Calculated properties

compound  space group  case  theory  remark  result
MgTl2S4  R-3m  on the lattice of MgTl2Se4  r2SCAN+D3(BJ)  -  calculated band gap 0.56 eV
KScPo<sub>2</sub>  P6<sub>3</sub>/mmc  -  PBEsol  -  bulk elastic modulus 29 GPa
Rb<sub>2</sub>LiRhBr<sub>6</sub>  P-3m1  +1% uniaxial deformation along [11-20]  r2SCAN  -  strain energy 0.224 meV/atom; uniaxial stress (tension positive) 0.234 GPa
Ti<sub>3</sub>Ta<sub>3</sub>Al<sub>2</sub>C<sub>4</sub>  P-3m1  -  HSE06  -  calculated band gap 0.00 eV
HfZrZn<sub>2</sub>  P4/mmm  -  HSE06  -  ΔE<sub>f</sub> -0.25 eV per atom
PtSi4C4Sn  P3m1  -  BLYP  -  electronic DOS in a window of about ±0.2 eV centered on the Fermi energy 0.144 states/eV per atom
Ti<sub>2</sub>Pd<sub>2</sub>GeSi  R3m  (0001) in-plane biaxial strain of +2.4%, no out-of-plane cell relaxation  LDA  -  calculated minimum vertical band gap 1.124 eV
TiSiC2  P-4m2  -1.5% uniaxial strain along [110]  LDA  -  volume per atom 11.4 Å^3/atom
HgBeMg2Te4  #111  -  r2SCAN+D3(BJ)  -  calculated band gap 1.32 eV
CN  Pnnm  +1% uniaxial deformation along [010]  MACE-MPA-0+D3(BJ) (machine-learned potential)  -  min. optical phonon freq. at Γ (imag. as negative) 288.7 1/cm
Ta<sub>2</sub>Si  P-3m1  (10-10) biaxial strain, ε = -2%  mBEEF  -  electronic DOS in a window of about ±0.2 eV centered on the Fermi energy 0.399 states/eV per atom; Fermi-surface average of v<sub>F</sub> 5.559 10⁵ m/s; strain energy 5.209 meV/atom; average of the two in-plane principal stresses (tension taken as positive) -2.715 GPa
Ti<sub>3</sub>Ag  Pm-3n  (001) biaxial strain, ε = -2%  PBEsol  -  electronic DOS in a window of about ±0.2 eV centered on the Fermi energy 1.176 states/eV per atom; strain energy 11.29 meV/atom; average of the two in-plane principal stresses (tension taken as positive) -5.763 GPa
Hf<sub>3</sub>TiCN<sub>3</sub>  Immm  -  rev-vdW-DF2  doubtful: it includes the strain energy of another functional's geometry  ΔE<sub>f</sub> -1.81 eV per atom
B<sub>3</sub>PAsSb  P3m1  under 2 GPa  PET-MAD-S 1.6 (machine-learned potential)  -  min. optical phonon freq. at Γ (imag. as negative) 100.8 1/cm; direction-averaged lattice contribution to the thermal conductivity at 300 K 201.9 W/m·K; lattice thermal conductivity perpendicular to the c axis at 300 K 249.8 W/m·K; lattice contribution to the c-axis thermal conductivity at 300 K 106.1 W/m·K; Tr(κ<sub>L</sub>)/3 at 300 K with zero isotopic mass variance 234.5 W/m·K
TaNbPt2S6Se2  Cm  -4.5% biaxial strain in the (001) plane  rMS-RPBEl  -  calculated band gap 0.00 eV
AsAt<sub>3</sub>  R-3  -  rVV10  -  volume per atom 40.5 Å^3/atom
Zn<sub>5</sub>S<sub>2</sub>Te<sub>3</sub>  I-4m2  -  PBEsol  -  elastic tensor component C<sub>13</sub> 47.71 GPa; elastic tensor component C<sub>33</sub> 77.73 GPa; elastic tensor component C<sub>44</sub> 35.20 GPa; Poisson's ratio (Voigt–Reuss–Hill average) 0.304; speed of sound (longitudinal, polycrystalline) 4.231 km/s; transverse sound velocity v<sub>t</sub> of the polycrystalline aggregate 2.246 km/s
TaTiGe<sub>2</sub>Si<sub>2</sub>  C2  -  OFR2  doubtful: it includes the strain energy of another functional's geometry  ΔE<sub>f</sub> -0.37 eV per atom
NiCu  P-6m2  with the lattice vectors of PdCu  HSE03  -  electronic DOS in a window of about ±0.2 eV centered on the Fermi energy 0.462 states/eV per atom; spin polarisation near the Fermi level -47.22 %; maximum spin magnetic moment on a single atom 0.793 Bohr magnetons
SrMoIr  P4/nmm  -  MS-B86bl  -  electronic DOS in a window of about ±0.2 eV centered on the Fermi energy 0.823 states/eV per atom
Mn<sub>2</sub>Ni<sub>3</sub>Ag  P4/mmm  -  PET-OMat-S (machine-learned potential)  -  min. optical phonon freq. at Γ (imag. as negative) 109.8 1/cm
Rb<sub>2</sub>NaRhBr<sub>6</sub>  P-3m1  -  PBEsol  -  bulk elastic modulus 9 GPa
HgZnSSe  Pmm2  -  AFQMC  -  E<sub>coh</sub> 2.437 eV per atom
In<sub>3</sub>GaAl<sub>2</sub>P<sub>6</sub>  P-4m2  -  PET-OMAD-S+D3(BJ) (machine-learned potential)  -  elastic tensor component C<sub>44</sub> 44.21 GPa; Poisson's ratio (Voigt–Reuss–Hill average) 0.311; calculated Vickers hardness (empirical relation) 5.071 GPa; speed of sound (longitudinal, polycrystalline) 5.476 km/s; transverse sound velocity v<sub>t</sub> of the polycrystalline aggregate 2.865 km/s; Debye temperature (elastic) 339.9 K